With PET-MAD-S 1.6 (machine-learned potential), we obtain for cubic K<sub>2</sub>TlIn in F-43m (-1.6% uniaxial strain along [110]) a mean atomic volume of 32.1 Å3/atom.